When NaZnP (space group Pnma, #62) is calculated with a calculation of effective masses (r²SCAN on HSE06's structure, without spin-orbit coupling), the smallest principal effective mass of holes is 0.58 mₑ, the mh* along the heaviest direction is 1.00 mₑ, the splitting between the top two valence bands at the VBM is 0.04 eV, the closest approach in energy of the next band to the lowest conduction band in the vicinity of the CBM is 0.00 eV, the smallest energy separation to the next band among states near the valence band maximum is 0.00 eV and the average effective mass of the heavier carrier (r2SCAN) is 0.80 mₑ. We ran DFT (r2SCAN) on Y2CdH2 (space group I4/mmm, #139) and found that its electrical resistivity of a square nanowire 8 nm wide at 300 K (r2SCAN) is 31.2 μΩ cm. We ran DFT (r2SCAN) on LiRh6BeP3 (space group P-6m2, #187) and found that its volume per atom is 13.2 Å3/atom. We ran anisotropic Eliashberg theory in r²SCAN on ErB2C2 (space group P4/mbm, #127) and found that its superconducting transition temperature from anisotropic Eliashberg theory with the r2SCAN functional is 3.2 K. When SbS3F5 (space group C2, #5) is calculated with r²SCAN+D4, the D_calc is 2.98 g/cm3. We ran DFT (r2SCAN) on Mg2Ir5SiB2 (space group P4/mbm, #127) and found that its net spin moment is 0.00 Bohr magnetons per atom. When NaCaBO3 (space group P213, #198) is calculated with DFT (r2SCAN), the ε∞ is 2.36, the lowest optical phonon frequency is 77 cm-1, the highest Γ-point phonon frequency including LO–TO splitting is 1306 cm-1 and the Pekar factor 1/ε∞ − 1/ε_0 is 0.284. When GePoO4 (space group I41/amd, #141) is calculated with DFT (r2SCAN), the formation enthalpy is -1.42 eV/atom.